Simulation summary

GeO<sub>2</sub> layer on the (001) surface of germanium, Ge atom (bonded to 3 O at 1.88 to 1.92 Å; 1.6 Å from the defect's centre; 5.1 Å into the amorphous GeO2 from the interface) at an O vacancy (charge 0; 4.9 Å into the amorphous GeO2 from the interface) in a stack / PBEsol ΔSCF on HSE06 geometries (remark: atoms' shifts narrowly missed their lab check; one small model of the interface; atoms move off their sites; includes this model's interface dipole) / Ge 2p core-level shift relative to the mean binding energy inside defect-free Ge -0.03 eV / initial-state (IS) core-level shift ΔE<sub>IS</sub> of Ge 2p, with the mean binding energy inside the defect-free germanium taken as zero -1.85 eV / contribution of final-state effects to ΔE<sub>B</sub>(Ge 2p), measured from the mean E<sub>B</sub> inside the Ge without the defect 1.82 eV
diamond-cubic Ge [Fd-3m, #227], (In<sub>Ge</sub> + Sb<sub>Ge</sub>) complex, at the measured lattice, charge 0, atom: Ge with 3 Ge at 2.42 to 2.43 Å and 1 In at 2.54 Å, 2.5 Å from the defect / PBEsol ΔSCF on r²SCAN geometries (remark: such values missed their lab check; one k-point can split like atoms by about 0.3 eV) / Ge 2p BE shift vs. pristine crystal -0.33 eV
wurtzite GaN, (Ge<sub>Ga</sub> + Li<sub>Ga</sub>) complex, charge -1, atom: Ge with 4 N at 1.82 to 1.90 Å, part of the defect / r²SCAN ΔSCF (remark: such values missed their lab check) / Ge 2p core-level binding energy shift relative to substitutional Ge on the Ga site in charge state +1 -0.97 eV / initial-state term of ΔE<sub>B</sub>(Ge 2p) (reference: Ge on the Ga site, defect charge +1) -0.98 eV / final-state screening term in ΔE<sub>B</sub>(Ge 2p) relative to Ge_Ga(q = +1) 0.01 eV
Al<sub>2</sub>O<sub>3</sub> layer on the (001) surface of germanium, Ge atom (bonded to 1 N at 1.92 Å and 3 Ge at 2.49 to 2.57 Å; bonded to the added N; 1.8 Å into the Ge from the interface) at a Ge dangling bond (backed by three Ge) with N in place of the Ge (charge -2; 1.2 Å into the Ge from the interface) in a stack / r²SCAN ΔSCF on HSE06 geometries (remark: atoms' shifts narrowly missed their lab check; one small model of the interface) / Ge 2p core-level shift relative to the same atom in the defect-free structure -0.35 eV
pseudomorphic Si<sub>0.5</sub>Ge<sub>0.5</sub>/Si(001), Ge atom (bonded to 2 Si at 2.38 Å and 2 Ge at 2.42 to 2.44 Å; 4.4 Å from the defect's centre; 0.7 Å into the Si0.5Ge0.5 from the interface) at interstitial H (charge -1; 0.5 Å into the Si from the interface) in a stack / r²SCAN ΔSCF on HSE06 geometries (remark: atoms' shifts narrowly missed their lab check; one small model of the interface) / Ge 2p core-level shift relative to the same atom in the defect-free structure -0.22 eV
SiO<sub>2</sub> on strain-free, (001)-oriented Si<sub>0.75</sub>Ge<sub>0.25</sub>, Ge atom (bonded to 2 Si at 2.40 to 2.45 Å and 1 Ge at 2.48 Å; 0.0 Å from the defect's centre; 1.0 Å into the Si0.75Ge0.25 from the interface) at a Ge dangling bond (backed by two Si and one Ge) (charge -1; 1.0 Å into the Si0.75Ge0.25 from the interface) in a stack / r²SCAN ΔSCF on HSE06 geometries (remark: atoms' shifts narrowly missed their lab check; one small model of the interface; the alloy is an ordered stand-in) / Ge 2p core-level shift relative to the same atom in the defect-free structure -1.33 eV
HfO2/SiO2 on Si0.75Ge0.25(001) strained to Si, Ge atom (bonded to 2 Si at 2.33 to 2.38 Å, 1 Al at 2.38 Å and 1 Ge at 2.42 Å; bonded to the added Al; 1.8 Å into the Si0.75Ge0.25 from the Si0.75Ge0.25/SiO2 interface at the channel's lower face) at a Si dangling bond (backed by two Ge and one O) with Al in place of the Si (charge 0; 0.7 Å into the Si0.75Ge0.25 from the Si0.75Ge0.25/SiO2 interface at the channel's lower face) in a stack / r²SCAN ΔSCF on HSE06 geometries (remark: atoms' shifts narrowly missed their lab check; one small model of the interface; the alloy is an ordered stand-in) / Ge 2p BE shift (reference: mean line position inside defect-free Si<sub>0.75</sub>Ge<sub>0.25</sub>) -0.26 eV
rutile GeO2 [P42/mnm], As on Ge's site next to a vacancy of O, charge -1, atom: Ge with 5 O at 1.91 to 1.96 Å, 1.8 Å from the defect / r²SCAN ΔSCF (remark: such values missed their lab check) / Ge 2p BE shift vs. pristine crystal -1.30 eV / initial-state Ge 2p binding-energy shift with respect to the pristine crystal -0.59 eV / core-hole screening component of the germanium 2p XPS chemical shift vs. the defect-free crystal -0.71 eV
sapphire (Al<sub>2</sub>O<sub>3</sub>), (Ge<sub>Al</sub> + Y<sub>Al</sub>) complex, charge -1, atom: Ge with 6 O at 2.06 to 2.32 Å, part of the defect / PBEsol ΔSCF on r²SCAN geometries (remark: such values missed their lab check) / Ge 2p core-level binding energy shift relative to substitutional Ge on the Al site in charge state +1 -2.86 eV
cubic diamond (C), (Ge<sub>C</sub> + Mg<sub>C</sub>) complex, charge 0, atom: Ge with 6 C at 1.86 to 2.33 Å and 1 Mg at 2.22 Å, part of the defect / PBEsol ΔSCF on r²SCAN geometries (remark: such values missed their lab check; one k-point can split like atoms by about 0.3 eV) / Ge 2p core-level binding energy shift relative to substitutional Ge on the C site in charge state 0 -0.18 eV
SiO<sub>2</sub> on the (001) surface of Si<sub>0.5</sub>Ge<sub>0.5</sub> constrained in plane to the silicon lattice, Ge atom (bonded to 2 Si at 2.36 to 2.38 Å and 2 Ge at 2.42 to 2.43 Å; 3.3 Å from the defect's centre; 7.6 Å into the Si0.5Ge0.5 from the other interface) at interstitial H (charge +1; 8.3 Å into the Si0.5Ge0.5 from the interface) in a stack / r²SCAN ΔSCF on HSE06 geometries (remark: atoms' shifts narrowly missed their lab check; one small model of the interface; the alloy is an ordered stand-in) / Ge 2p BE shift (reference: mean line position inside defect-free Si<sub>0.5</sub>Ge<sub>0.5</sub>) 0.40 eV